{"formula": "Ru₂CoSn", "sg": "Fm3̄m, #225", "xc": "DFT-PBE", "average DOS within approximately ±0.2 eV of the Fermi level [states/eV per atom]": 1.607, "average electron speed at the Fermi level [10⁵ m/s]": 2.019, "spin polarization around the Fermi energy [%]": -23.05, "max. atomic spin moment m_s [Bohr magnetons]": 1.810}
{"formula": "ScAgS₂", "sg": "R3m, #160", "case": "(112̄0) facet, film 7.4 angstroms in thickness", "xc": "DFT-PBEsol", "ionization potential (IP) [eV]": 5.67}
{"formula": "AlNbN₂Br₂", "sg": "Pm, #6", "case": "sheet, 2L", "xc": "rSCAN", "remark": "doubtful", "conduction band minimum below the vacuum level [eV]": 4.43}
{"formula": "Ti₃W₃Al₂C₄", "sg": "P3̄m1, #164", "case": "point defect Ta_Ti (3-fold site), 1 out of 12", "xc": "DFT-r2SCAN", "remark": "doubtful: it includes the strain energy of another functional's geometry", "energy of substitution [eV]": 1.02}
{"formula": "InGaNAs", "sg": "R3m, #160", "xc": "PET-MAD-S 1.6 (machine-learned potential)", "heat of formation [eV per atom]": -0.22}
{"formula": "ordered Hf₀.₅ZrTi₀.₅N", "sg": "Amm2, #38", "case": "neutral point defect v_Hf, 24-atom cell, μ_i = μ_i(pure element)", "xc": "DFT-PBE", "E_form [eV]": 3.31}
{"formula": "Ca₂Al₃As₃", "sg": "P4mm, #99", "case": "neutral point defect v_Ca (next to 8 Al and 4 As), 32-atom supercell", "xc": "DFT-PBEsol", "average nearest-neighbor outward relaxation at the defect site [Å]": -0.160, "maximum displacement of a host atom from its unrelaxed position [Å]": 0.278}
{"formula": "GaAl2Sb3", "case": "(11-20) film, about 9 Å thick ({110} on the underlying cubic axes), with As for the outermost Sb", "xc": "DFT-PBE", "conduction band minimum below the vacuum level [eV]": 4.09}